HSE06 run on Sc adatom defect in free-standing monolayer MoTe2 (2H phase) (remark: the same atoms are lower as another defect; such sites, shapes and spins missed their lab check) finished: vertical height of Sc above the outermost atomic layer of the monolayer, charge state +1 = 1.87 Å, net Bader charge of Sc in the +1 charge state = 1.17 e, nearest-neighbor Sc–Te distance in charge state 0 = 2.77 Å, vertical height of Sc above the outermost atomic layer of the monolayer, charge state 0 = 1.69 Å, net Bader charge of Sc in the 0 charge state = 1.33 e, nearest-neighbor Sc–Te distance in charge state -1 = 2.84 Å